First-principles data

When AgGaP2Se6 [P-31c] is calculated with r2SCAN+rVV10, the electrons per atom (filled shells, Ag 4d) is 9.9, the band centre from the valence band top (filled shells, Ag 4d) is -3.15 eV, the electrons per atom (filled shells, Ga 4s) is 1.1, the band centre from the valence band top (filled shells, Ga 4s) is -7.09 eV, the electrons per atom (filled shells, Ga 4p) is 1.8 and the electrons per atom (filled shells, P 3p) is 3.1.